Crystal & Space group & System & Method & Remark & Result \\
\hline
two-step thermal ALD of Rh on the Rh(111) substrate (A: Rh(Me-amd)(CO)2, B: CH3CH(CH3)OH) & - & doses: 10 Pa for 2 s then 100 Pa for 10 s, with 5 s purges, Me-amd: N,N'-dimethylacetamidinate & a mean-field microkinetic model on rev-vdW-DF2 (worse than guessing on published processes) & this model missed its lab check; the model has no sink for the precursor's carbon, so any that stays limits growth; unlimited, CVD-like growth from an endless supply of gas, with solid C favoured & net growth per cycle of rhodium at a deposition temperature of 300 °C 3.6 atoms/nm²; net growth per cycle of rhodium at a deposition temperature of 400 °C 28 atoms/nm² \\
polar o-phase (Pca21) ZrO2 (011) film with 8 layers of metal ions and vacuum on both sides & - & polar c axis, 38 Å² surface cell with 4 H2O adsorbed per face and 1 H⁺ moved from the P+ face to the P− face & one-shot HSE06 on r²SCAN+rVV10 orbitals and geometries & not checked against measurements; some molecules are loosely bound and turn easily; sensitive to the arrangement of H; the k-mesh can miss a band edge & ionisation potential at the positive polar surface 7.79 eV; ionization potential of the negatively polarized surface 6.86 eV; electron affinity (positive polarization face) 2.14 eV; depth of the conduction band minimum below the vacuum level of the negative polar face 1.20 eV; calculated energy gap (counting any surface states) 5.66 eV \\
unsupported (001) nanosheet comprising 2 cationic layers of t-Hf0.5Zr0.5O2 (P42/nmc) & - & indexed on a 3.6 × 3.6 × 5.2 Å cell, Hf and Zr in alternate planes, in-plane lattice relaxed, with areas as cut, bare, held to its symmetry & HSE06 on r²SCAN+rVV10 geometries & not checked against measurements; keeps its phase only while its symmetry is held; the k-mesh can miss a band edge & energy from the valence band maximum to the vacuum level (average of both surfaces) 9.44 eV; depth of the conduction band minimum below the vacuum level, averaged over both faces 2.97 eV; calculated energy gap (counting any surface states) 6.47 eV \\
NiSi2 & - & A step (close-packed, with a square microfacet) on the (111) surface, fluorite structure, unreconstructed, terrace ending in a whole Si-Ni-Si layer, one layer high, from the vicinal (223) surface with terraces 15.4 Å wide, lowest-energy edge termination in PBEsol at midway chemical potentials, whose least coordinated atom is Si with 5 neighbours, stoichiometric & LDA on rescaled PBEsol geometries & the same calculation in r2SCAN+rVV10 missed its lab check & step formation energy E_step per unit cell along the step 774 meV; step energy per unit length 204.0 meV/Å \\
gaseous RuCpMe(CO)2 & - & name: dicarbonyl(cyclopentadienyl)(methyl)ruthenium & ωB97X-D3(BJ) & - & stockholder (Hirshfeld) charge on Ru 0.33 e; total Hirshfeld charge of the cyclopentadienyl group -0.02 e; total Hirshfeld charge of the methyl group -0.18 e; Hirshfeld group charge per coordinated carbonyl -0.07 e \\
dissociation of AsCl2(SH) into AsCl(SH) and Cl in the gas phase & - & - & PBE0-D3(BJ)//ωB97X-D3(BJ) & not checked against measurements & dissociation energy at 0 K 3.14 eV \\
oxo-transfer reaction WOF4 + CO → WF4 + CO2 in the gas phase & - & - & ωB97X-D3(BJ) & - & W–O bond distance (reacting bond, first reactant) 1.67 angstrom; Mayer bond order of the reacting W-O bond in the first reactant 2.17; W Hirshfeld charge (first reactant) 1.01 e \\
SiC adsorption on Ni-terminated δ-Ni2Si(100), axes ordered b < a < c & - & - & rev-vdW-DF2 & this method missed its lab check; the surface itself rearranges & formation energy taking CH4(g), SiH4(g) and H2(g) as reference states 1.84 eV \\
F-doped SnO2 (P42/mnm, 1.04% of O sites substituted, 5.7×10²⁰ cm⁻³) & - & periodic neutral impurities, r2SCAN lattice of the undoped host & DFT (r2SCAN) & not checked against measurements & difference in Fermi level depth in the conduction band (with SOC minus without, undoped host, rigid bands, equal electron count) -0.001 eV \\
c-BN & - & H_N, q = -2, H relaxed off-site to a vacancy–interstitial-like geometry, no electron–phonon scattering, defect density 1e20 cm⁻³ & HSE06 (partly with r²SCAN force constants) + T-matrix and Boltzmann transport & the same calculation in r2SCAN missed its lab check on dopants that give free carriers; the defect's scattering is probably a little low; from a small supercell, whose images affect the defect strongly & LTC at 300 K with a 20 nm boundary MFP 54.4 W/m·K; LTC at 300 K with a 100 nm boundary MFP 125 W/m·K; LTC at 300 K with a 1000 nm boundary MFP 227 W/m·K \\
amorphous Si3N4 with 4.3×10¹⁴ cm⁻² NH2 and 4.3×10¹⁴ cm⁻² NH & - & reaction NH2* + FC6H4NH2 → C6H5FN* + NH3, 10 Pa gas pressure, 1.16 nm² cell & transition-state theory on rev-vdW-DF2//r²SCAN+rVV10 & this method missed its lab check on sticking probabilities; its edge-sharing tetrahedra may be unusually reactive; one patch of a glass that a learned potential made; the adsorbed and transition states count from slightly different forms of the surface; the slab has a lower form; with estimated vibrations & log10(net TOF / s⁻¹) at 150 °C, without competing reactions -12.3; log10(net TOF / s⁻¹) at 250 °C, without competing reactions -10.2; log10(net TOF / s⁻¹) at 350 °C, without competing reactions -8.8; log10(net TOF / s⁻¹) at 450 °C, without competing reactions -7.8 \\
amorphous Al2O3 with 7.2 OH/nm² & - & reaction O-[C3H9Si]* + MoO2Cl2 → O-MoO2Cl* + [C3H9Si]Cl at a full inhibitor layer of (diethylamino)trimethylsilane (bound by SiMe3(NEt2) + H* → SiC3H9* + C4H11N; 2.7 per nm²), less one molecule per cell,, 10 Pa gas pressure, 1.11 nm² cell & transition-state theory on optB88-vdW//r²SCAN+rVV10 & not checked against measurements; one patch of a glass that a learned potential made; the slab has a lower form; with estimated vibrations & log10(net TOF / s⁻¹) at 250 °C, without competing reactions -3.5; log10(net TOF / s⁻¹) at 400 °C, without competing reactions -3.2; log10(net TOF / s⁻¹) at 550 °C, without competing reactions -2.9 \\
the gas-phase ligand exchange WH2Cp2 + Al(CH3)3 → WH(CH3)Cp2 + AlH(CH3)2 & - & - & ωB97M-V//ωB97X-D3(BJ) & not checked against measurements & molar reaction enthalpy Δ_rH at T = 298 K 77.5 kJ/mol; reaction Gibbs energy Δ_rG at 100 °C and 1 bar 77.4 kJ/mol; reaction Gibbs energy Δ_rG at 200 °C and 1 bar 77.1 kJ/mol; reaction Gibbs energy Δ_rG at 300 °C and 1 bar 76.7 kJ/mol; reaction Gibbs energy Δ_rG at 400 °C and 1 bar 76.3 kJ/mol \\
the reaction SiBr2I* → SiBrI* + Br* on Si-terminated C54-TiSi2(111) & - & - & harmonic transition-state theory on RPBE//rev-vdW-DF2 & - & log10(k_f/s⁻¹) at 200 °C 11.3; log10(k_f/s⁻¹) at 300 °C 11.5; log10(k_f/s⁻¹) at 400 °C 11.7; log10 of the reverse rate coefficient in s⁻¹ per surface site at 300 °C, for unit coverages of the reacting species 10.7 \\
surface reaction CH2CHC(C)O(ads) + O(ads) → CHCHC(C)O(ads) + OH(ads) on Ru(10-15) & - & - & optB88-vdW//rev-vdW-DF2 & not checked against measurements & surface reaction energy ΔE, each adsorbate in its own cell 0.59 eV \\
Ti vacancy in a stack of monoclinic HfO2(001) between Ti3AlC(001) electrodes & - & 4.1 Å inside the electrode from interface 1, at a site bonded to 4 Al + 2 C, 7.5×10¹³ per cm² & DFT (r2SCAN) & one site in one model & smallest carbon–aluminum distance spanning the vacancy 3.47 angstrom \\
a-HfO2 dielectric layer contacted on both sides by TiN(001) & - & - & hybrid DFT (HSE06) & one small model of the interface & Bader electrons gained by the electrode per unit interface area -0.64 per nm² \\
amorphous HfO2 surface at a coverage of 6.7 F atoms per nm² & - & surface Hf atom (bonded to 3 O and 4 F; 2.7 Å below the surface's top heavy atom) & r²SCAN on r²SCAN+rVV10 geometries & one small patch, and a learned potential made the glass; the surface is metastable, as it has a lower form & ground-state Bader charge of Hf 2.71 e; q_Bader(Hf) with the core hole (hole charge included) 2.88 e \\
a-InGaZnO4 at a low density of 5.53 g/cm³ & - & O atom (bonded to 1 In, 1 Ga and 1 Zn; 3.84 Å from the defect) at interstitial H (charge -1; as a hydroxyl; nearest metals In at 2.5 Å, In at 2.7 Å, Ga at 2.9 Å, In at 3.0 Å and Ga at 3.0 Å) & LAK on r²SCAN geometries & such values missed their lab check; a learned potential made the glass; it may ionize in a larger cell; metals trap two of the electrons, and in HSE06 such forms are almost never as stable as charge +1 & nuclear quadrupole coupling constant C_Q of ¹⁷O 4.63 MHz \\
O⁺ formation from CO⁺ by C loss in the gas phase & - & - & ωB97M-V//ωB97X-D3(BJ) & not checked against measurements; unsure, as CCSD(T) disagrees & E_diss at 0 K 10.70 eV \\
pristine W(110) & - & reaction Mo(NtBu)2(NMe2)2 → Mo(NtBu)(NMe2)2* + NtBu* (Mo(NtBu)2(NMe2)2 = bis(tert-butylimido)bis(dimethylamido)molybdenum) at a full inhibitor layer of trimethoxy(propyl)silane (bound by Si(nPr)(OMe)3 → SiC5H13O2* + CH2O* + ½ H2; 2.0 per nm²), 10 Pa gas pressure, 1.48 nm² cell & transition-state theory on optB88-vdW//r²SCAN+rVV10 & not checked against measurements; from a constrained structure, not a true saddle; its electronic state is in doubt; the final products' energy is unknown; with estimated vibrations & log10(net TOF / s⁻¹) at 150 °C, without competing reactions -92.4; log10(net TOF / s⁻¹) at 250 °C, without competing reactions -76.0; log10(net TOF / s⁻¹) at 350 °C, without competing reactions -64.9 \\
Os & P6_3/mmc, hexagonal & I1-type BSF on (0001), ε_⊥ = −3% (tension positive), energies as enthalpies at the resulting constant normal stress & RPBE on r²SCAN geometries & not checked against measurements & planar fault energy 495 mJ/m² \\
bare TiN(100) slab & - & bis(ethylcyclopentadienyl)ruthenium adsorbed on a full inhibitor layer of isopropanol (bound by iPrOH → C3H7O* + ½ H2; 5.0 per nm²), 10 Pa gas pressure, 1.78 nm² cell & transition-state theory on optB88-vdW//r²SCAN+rVV10 & not checked against measurements; its electronic state is in doubt; with estimated vibrations & log10 of the equilibrium fractional coverage by the intact molecule at 250 °C, ignoring reactions -7.7 \\
4H-SiC & - & (O_i–B_Si) defect complex, 4H polytype, charge -1, on the Si site with 4 C at 1.89 to 1.90 Å, atom: C with 1 O at 1.42 Å and 3 Si at 1.85 to 1.86 Å, 1.4 Å from the defect & PBEsol ΔSCF on r²SCAN geometries & such values missed their lab check & ΔE_B(C 1s) relative to the same site in the perfect lattice 0.55 eV; C 1s XPS chemical shift vs. the mean of all carbon sites in the defect-free crystal 0.57 eV \\
wurtzite-structure GaN with 33.3% of its cation sites occupied by Y & - & film orientation (0001), +1% biaxial strain, Ga32Y16N48 simulation cell, one quasi-random structure & DFT (LDA) & the same calculation in r2SCAN+rVV10 missed its lab check & ion-clamped dielectric constant perpendicular to c 6.53; optical dielectric constant along the c-axis 6.54 \\
NH2 adlayer on the Si-terminated MoSi2(112) surface (tetragonal phase) & - & periodic surface cell of 1.24 square nanometres & RPBE//rev-vdW-DF2 & not checked against measurements; the surface itself rearranges & ΔE_f per adsorbate at 4.8 nm^-2 vs. NH3(g) and H2(g), mean -0.45 eV; ΔE_f per adsorbate at 6.5 nm^-2 vs. NH3(g) and H2(g), mean -0.40 eV; ΔE_f per adsorbate at 8.1 nm^-2 vs. NH3(g) and H2(g), mean -0.32 eV; ΔE_f per adsorbate at 9.7 nm^-2 vs. NH3(g) and H2(g), mean -0.19 eV; ΔE_f per adsorbate at 12.9 nm^-2 vs. NH3(g) and H2(g), mean 0.04 eV; ΔE_f per adsorbate at 13.7 nm^-2 vs. NH3(g) and H2(g), mean 0.13 eV \\
Ge (Fd-3m) with Sb on 0.781% of the Ge sites (3.4×10²⁰ cm⁻³) & - & periodic array of neutral dopants, at the undoped r2SCAN lattice, no spin-orbit coupling, conduction band edge taken at L & HSE06 on r²SCAN geometries & this method missed its lab check; the sampled k-points may miss some valleys & Fermi level relative to the valence band maximum 1.014 eV; increase in the optical gap ΔE_g,opt 0.344 eV; optical effective mass of electrons m*_opt 0.146 mₑ; Drude plasma frequency 1.80 eV \\
Si(100)-2×1 fully covered by Br-Si-Si-Br dimers & - & one impact of a neutral 50 eV Ar atom, incident along the normal, on a line that passes 0.53 Å from Si 2.5 Å below the top and 1.39 Å from Si 3.8 Å below the top, slab at 0 K, at the moment of the greatest force on the projectile & DFT (r2SCAN) & not checked against measurements; one trajectory, not a mean & potential energy V (zero for the slab at rest with the projectile far away) 24.43 eV \\
amorphous SiO2 with 4.1 OH/nm² & - & reaction [C2H3O2]* + WF6 → F* + [C2H3O2]WF5 at a full inhibitor layer of acetic acid (bound by AcOH + OH* → C2H3O2* + H2O; 3.4 per nm²), less one molecule per cell,, 10 Pa gas pressure, 1.45 nm² cell & transition-state theory on r²SCAN+rVV10 & not checked against measurements; an unconfirmed saddle; one patch of a glass that a learned potential made; the slab has a lower form; with estimated vibrations & log10(net TOF / s⁻¹) at 250 °C, without competing reactions -4.8; log10(net TOF / s⁻¹) at 400 °C, without competing reactions -4.2; log10(net TOF / s⁻¹) at 550 °C, without competing reactions -3.8 \\
gas-phase reaction HfCp2Cl2 + SiH(OSiH3)3 → HfHCp2Cl + SiCl(OSiH3)3 & - & second reactant: a molecular model of a hydride; surface modeled: silica & transition-state theory with Eckart tunneling on ωB97M-V//ωB97X-D3(BJ) & not checked against measurements; part of the path wasn't followed, so the barrier may be higher & log10 rate constant (cm3 molecule-1 s-1, 100 °C, high-P limit) -28.6; log10 rate constant (cm3 molecule-1 s-1, 200 °C, high-P limit) -26.0; log10 rate constant (cm3 molecule-1 s-1, 300 °C, high-P limit) -24.4; log10 rate constant (cm3 molecule-1 s-1, 400 °C, high-P limit) -23.2 \\
[MoCl(OH)3(H2O)2]⁻ in aqueous solution & - & octahedral coordination, spin quartet & ωB97M-V/SMD//B3LYP-D4 with no outer waters & a structure keeps a stray imaginary mode & orbital energy of the HOMO -7.079 eV; LUMO energy level (E_LUMO, potentially a diffuse state) 0.626 eV; continuum solvation free energy ΔG_solv -403.3 kJ/mol; electric dipole moment μ (centre-of-mass origin) 15.21 D \\
free pair of neutral silicon and gold atoms & - & Si → Au (at rest), vs. E_lab, classical scattering on the repulsive part of V(r), lowest state found & scalar-relativistic r²SCAN & not checked against measurements & elastic stopping cross section at 114 eV 99.6 eV Å²; elastic stopping cross section at 343 eV 189 eV Å²; elastic stopping cross section at 1143 eV 331 eV Å²; elastic stopping cross section at 3428 eV 503 eV Å² \\